Within LAK on r2SCAN geometries, a Ga atom (bonded to 4 O; 3.43 Å from the defect) (the higher in coupling of 2 such) at interstitial H (charge -1; as a hydroxyl; nearest metals Ga at 2.3 Å, Zn at 2.6 Å, Zn at 2.7 Å, Ga at 2.7 Å and Ga at 3.4 Å) in amorphous Ga-Zn oxide (Ga:Zn = 1:5) (remark: such values missed their lab check; a learned potential made the glass; metals trap two of the electrons, and in HSE06 such forms are almost never as stable as charge +1) is found to have a ⁷¹Ga quadrupole coupling constant (C_Q) of 11.7 MHz.
Within r2SCAN, a Ga atom (bonded to 4 O; 1.98 Å from the defect) at an O vacancy (charge +2; the missing O was bonded to 3 Ga; nearest metals Ga at 2.0 Å, Ga at 2.1 Å, Ga at 2.2 Å, In at 3.2 Å and Ga at 3.7 Å) in amorphous ternary oxide containing indium and gallium in a mole ratio of 1 to 2 (remark: such values missed their lab check; a learned potential made the glass; includes a lasting rearrangement of the glass) is found to have a ⁷¹Ga quadrupole coupling constant (C_Q) of 33.3 MHz and an electric field gradient asymmetry parameter of 0.84.
A Ga atom (bonded to 5 O; 3.36 Å from the defect) at interstitial H (charge -1; as a hydroxyl; nearest metals Ga at 2.5 Å, Ga at 2.5 Å, Ga at 2.8 Å, Ga at 2.9 Å and Ga at 3.1 Å) in am-Ga2O3 was studied in HSE06 on r2SCAN geometries (remark: such values missed their lab check; a learned potential made the glass; metals trap two of the electrons), where its ⁷¹Ga quadrupole coupling constant (C_Q) equals 16.4 MHz.
Within r2SCAN with semicore states, a Ga atom (bonded to 4 O at 1.82 to 1.87 Å) (the lower in coupling of 2 such) in amorphous multicomponent oxide with In, Ga and Zn cations in a mole ratio of 3:2:1 (no defects, quench #6) (remark: such values missed their lab check; a learned potential made the glass; the sign means little, as η is near 1) is found to have a ⁷¹Ga quadrupole coupling constant (C_Q) of 11.2 MHz.
A Ga atom (with a share of the trapped electrons; neighbours O at 1.90, 1.92 and 1.92 Å; nearest metal Ga at 2.60 Å; 2.77 Å from the defect) at an O vacancy holding one H (charge -1; as H on metal; the missing O was bonded to 1 In and 2 Ga; nearest metals Ga at 1.8 Å, Ga at 2.0 Å, In at 2.4 Å, Ga at 2.8 Å and In at 3.1 Å) in amorphous ternary oxide containing indium and gallium in a mole ratio of 2 to 1 was studied in r2SCAN (remark: such values missed their lab check; a learned potential made the glass; it may ionize in a larger cell; metals trap two of the electrons, and in HSE06 such forms are almost never as stable as charge +1; the sign means little, as η is near 1), where its ⁷¹Ga quadrupole coupling constant (C_Q) equals 16.0 MHz and its electric field gradient asymmetry parameter equals 0.99.
A Ga atom (bonded to 5 O; 2.72 Å from the defect) at an O vacancy holding two H (charge +2; as one H on metal and a hydroxyl; the missing O was bonded to 2 In and 1 Ga; nearest metals Ga at 1.8 Å, In at 2.3 Å, In at 2.9 Å, In at 3.7 Å and Ga at 3.7 Å) in amorphous ternary oxide containing indium and gallium in a mole ratio of 1 to 1 was studied in r2SCAN (remark: such values missed their lab check; a learned potential made the glass), where its ⁷¹Ga quadrupole coupling constant (C_Q) equals -22.5 MHz and its electric field gradient asymmetry parameter equals 0.89.
A Ga atom (bonded to 4 O at 1.85 to 1.89 Å) (the highest in coupling of 3 such) in amorphous In-Ga oxide (In:Ga = 1:5) (defect-free, quenched sample 7) was studied in LAK on r2SCAN geometries (remark: such values missed their lab check; a learned potential made the glass), where its ⁷¹Ga quadrupole coupling constant (C_Q) equals 21.9 MHz.
Within r2SCAN, a Ga atom (bonded to 4 O; 3.62 Å from the defect) at an O vacancy (charge 0; the missing O was bonded to 2 Ga and 1 Zn; nearest metals Ga at 1.2 Å, Ga at 1.5 Å, Zn at 2.7 Å, Ga at 3.5 Å and Zn at 3.6 Å) in amorphous Ga-Zn oxide (Ga:Zn = 2:1) (remark: such values missed their lab check; a learned potential made the glass; includes a lasting rearrangement of the glass) is found to have a ⁷¹Ga quadrupole coupling constant (C_Q) of -29.0 MHz and an electric field gradient asymmetry parameter of 0.75.
Within HSE06 on r2SCAN geometries, a Ga atom (bonded to 4 O; 3.78 Å from the defect) at an O vacancy with one H 3.7 Å away (charge -1; as H on metal; the missing O was bonded to 1 In and 2 Zn; the metals nearest to the vacant site are In at 1.7 Å, Zn at 1.8 Å, Zn at 1.9 Å, Zn at 2.5 Å and Zn at 3.2 Å) in low-density amorphous structure of InGaZnO4 at 5.24 grams per cubic centimetre (remark: such values missed their lab check; a learned potential made the glass; metals trap two of the electrons, and in HSE06 such forms are almost never as stable as charge +1) is found to have a ⁷¹Ga quadrupole coupling constant (C_Q) of 14.6 MHz.
A Ga atom (bonded to 4 O; 3.99 Å from the defect) at interstitial H (charge -1; as a hydroxyl; nearest metals Zn at 2.5 Å, Zn at 2.5 Å, In at 2.7 Å, Ga at 2.7 Å and Zn at 3.2 Å) in amorphous multicomponent oxide with In, Ga and Zn cations in a mole ratio of 2:1:3 was studied in HSE06 on r2SCAN geometries (remark: such values missed their lab check; a learned potential made the glass; it may ionize in a larger cell; metals trap two of the electrons, and in HSE06 such forms are almost never as stable as charge +1; the sign means little, as η is near 1), where its ⁷¹Ga quadrupole coupling constant (C_Q) equals 12.9 MHz.
A Ga atom (bonded to 4 O; 3.57 Å from the defect) at an O vacancy holding two H (charge +2; as one H on metal and a hydroxyl; the missing O was bonded to 2 Ga and 1 Zn; nearest metals Zn at 1.7 Å, Ga at 1.8 Å, Ga at 3.0 Å, Ga at 3.1 Å and Ga at 3.6 Å) in amorphous Ga-Zn oxide (Ga:Zn = 1:1) was studied in HSE06 on r2SCAN geometries (remark: such values missed their lab check; a learned potential made the glass; includes a lasting rearrangement of the glass), where its ⁷¹Ga quadrupole coupling constant (C_Q) equals -19.3 MHz.
Within LAK on r2SCAN geometries, a Ga atom (bonded to 4 O; 3.25 Å from the defect) at an O vacancy holding one H (charge +1; as H on metal; the missing O was bonded to 1 Ga and 3 Zn; nearest metals Ga at 1.8 Å, Zn at 2.0 Å, Zn at 2.3 Å, Zn at 2.8 Å and Ga at 3.4 Å) in amorphous multicomponent oxide with In, Ga and Zn cations in a mole ratio of 1:3:6 (remark: such values missed their lab check; a learned potential made the glass) is found to have a ⁷¹Ga quadrupole coupling constant (C_Q) of 18.2 MHz.
A Ga atom (with a share of the trapped electrons; neighbours O at 1.85, 1.87 and 1.89 Å; nearest metal Ga at 2.39 Å; 3.36 Å from the defect) at interstitial H (charge -1; as a hydroxyl; nearest metals Ga at 2.3 Å, Ga at 2.5 Å, Ga at 2.6 Å, Zn at 2.7 Å and Ga at 2.9 Å) in amorphous ternary oxide containing gallium and zinc in a mole ratio of 5 to 1 was studied in LAK on r2SCAN geometries (remark: such values missed their lab check; a learned potential made the glass; metals trap two of the electrons), where its ⁷¹Ga quadrupole coupling constant (C_Q) equals -19.7 MHz and its electric field gradient asymmetry parameter equals 0.10.
A Ga atom (bonded to 4 O at 1.79 to 1.95 Å) in amorphous multicomponent oxide with In, Ga and Zn cations in a mole ratio of 2:3:1 (no defects, quench #4) was studied in r2SCAN with semicore states (remark: such values missed their lab check; a learned potential made the glass), where its ⁷¹Ga quadrupole coupling constant (C_Q) equals -19.4 MHz.
A Ga atom (neighbours O at 1.85, 1.86 and 1.87 Å; H at 1.56 Å; nearest metal In at 3.12 Å; 1.56 Å from the defect) at interstitial H (charge -1; as H on metal; nearest metals Ga at 1.6 Å, Zn at 2.6 Å, Ga at 2.8 Å, Zn at 2.9 Å and In at 3.0 Å) in amorphous multicomponent oxide with In, Ga and Zn cations in a mole ratio of 1:2:1 was studied in r2SCAN (remark: such values missed their lab check; a learned potential made the glass; usually not the lowest form at this charge; includes a lasting rearrangement of the glass), where its ⁷¹Ga quadrupole coupling constant (C_Q) equals -15.3 MHz and its electric field gradient asymmetry parameter equals 0.73.
Within HSE06 on r2SCAN geometries, a Ga atom (bonded to 4 O; 3.47 Å from the defect) at an O vacancy holding one H (charge -1; as H on metal; the missing O was bonded to 2 Ga and 1 Zn; nearest metals Ga at 1.5 Å, Ga at 1.6 Å, Zn at 2.0 Å, Ga at 3.5 Å and Zn at 3.5 Å) in amorphous multicomponent oxide with In, Ga and Zn cations in a mole ratio of 1:3:2 (remark: such values missed their lab check; a learned potential made the glass; metals trap two of the electrons, and in HSE06 such forms are almost never as stable as charge +1) is found to have a ⁷¹Ga quadrupole coupling constant (C_Q) of 17.5 MHz.
A Ga atom (bonded to 4 O; 3.59 Å from the defect) (the higher in coupling of 2 such) at an O vacancy holding two H (charge 0; as two H on metals; the missing O was bonded to 1 In, 1 Ga and 2 Zn; nearest metals In at 2.1 Å, Zn at 2.1 Å, Zn at 2.1 Å, Ga at 2.5 Å and Zn at 3.4 Å) in amorphous multicomponent oxide with In, Ga and Zn cations in a mole ratio of 1:1:2 was studied in r2SCAN (remark: such values missed their lab check; a learned potential made the glass), where its ⁷¹Ga quadrupole coupling constant (C_Q) equals 12.0 MHz and its electric field gradient asymmetry parameter equals 0.47.
A Ga atom (bonded to 4 O; 2.62 Å from the defect) at interstitial H (charge +1; as a hydroxyl; nearest metals Zn at 2.4 Å, Zn at 2.4 Å, Zn at 2.4 Å, Ga at 2.6 Å and Zn at 2.8 Å) in amorphous ternary oxide containing gallium and zinc in a mole ratio of 1 to 2 was studied in HSE06 on r2SCAN geometries (remark: such values missed their lab check; a learned potential made the glass; includes a lasting rearrangement of the glass), where its ⁷¹Ga quadrupole coupling constant (C_Q) equals 10.5 MHz.
A Ga atom (bonded to 6 O; 3.85 Å from the defect) at an O vacancy holding two H (charge 0; as two H on metals; the missing O was bonded to 1 In, 1 Ga and 1 Zn; nearest metals Ga at 1.7 Å, Zn at 2.1 Å, In at 2.3 Å, Ga at 3.3 Å and Ga at 3.7 Å) in amorphous multicomponent oxide with In, Ga and Zn cations in a mole ratio of 1:4:1 was studied in HSE06 on r2SCAN geometries (remark: such values missed their lab check; a learned potential made the glass), where its ⁷¹Ga quadrupole coupling constant (C_Q) equals -27.1 MHz.
A Ga atom (bonded to 5 O at 1.87 to 2.04 Å) in amorphous ternary oxide containing indium and gallium in a mole ratio of 3 to 1 (no defects, quench #7) was studied in LAK on r2SCAN geometries (remark: such values missed their lab check; a learned potential made the glass), where its ⁷¹Ga quadrupole coupling constant (C_Q) equals 21.5 MHz.
Within LAK on r2SCAN geometries, a Ga atom (bonded to 4 O at 1.81 to 1.95 Å) (the lower in coupling of 2 such) in amorphous multicomponent oxide with In, Ga and Zn cations in a mole ratio of 2:1:1 (no defects, quench #8) (remark: such values missed their lab check; a learned potential made the glass) is found to have a ⁷¹Ga quadrupole coupling constant (C_Q) of 15.4 MHz.